First-principles data

K atom occupying an Ru site in amorphous Ru₇₂B₂₈, site average / PBEsol on r2SCAN geometries (remark: not checked against measurements; a learned potential made the glass) / substitutional formation energy referenced to bulk K and bulk Ru 4.80 eV